At the r2SCAN+rVV10 level, a slab of Pca2_1 HfO2(001) in contact on both sides with the Si face of short-circuited MoSi2(001) electrodes (8 cation planes thick, tetragonal MoSi2 strained to fit the film, abrupt single-domain model, polarization counted from cubic fluorite, polarized from bottom to top, with one O moved from the film's outermost layer into the electrode at the top interface, one per 52 Å², neutral cell, planes counted from the interface that the polarization points away from) (remark: not checked against measurements) shows an energy shift of the bands in cation layer 7 upon defect formation (E_F set to zero) of -0.65 eV and an energy shift of the bands in cation layer 8 upon defect formation (E_F set to zero) of -0.34 eV.